First-principles data

formula, space group, system, theory, Burgers vector magnitude of the slip [Å]
CoSn, P6/mmm, "slip by 1/3[11-20] on (0001), between atomic planes 2.10 Å apart", r²SCAN, 5.239